Within r2SCAN, the (11-20) surface of MgCdHg2Te4 (R3m) (11.5 Å film) is found to have an E$_{vac}$ − E$_{VBM}$ of 5.36 eV.
Within optB88-vdW, a Na dopant on a Ta site (Na$_{Ta}$) in L12 TaCo$_{3}$ (Pm-3m) (substitution level 1/8) is found to have a N(E) within ~0.4 eV of E$_{F}$ of 1.196 states/eV per atom.
Within r2SCAN, PbSn2SSe2 (Fmmm) is found to have a bulk modulus B$_{0}$ of 54 GPa.
PdNi$_{3}$ (C2/m) was studied in PET-OMat-S (machine-learned potential), where its volume per atom equals 12.0 A^3/atom.